wurtzite ZnSe, tantalum dopant on a zinc site, x_Ta = 4.17% by DFT-LDA (remark: doubtful: the moment doesn't fit the electron count, so bands are partly filled on this k-mesh) → net spin magnetization integrated over the cell 1.251 Bohr magnetons, max. atomic spin moment m_s 0.969 Bohr magnetons
Fe2Al3Si (Fd-3m), Tl substituting for Al, 1 in 12 by GGA-PBEsol → substitutional energy 2.12 eV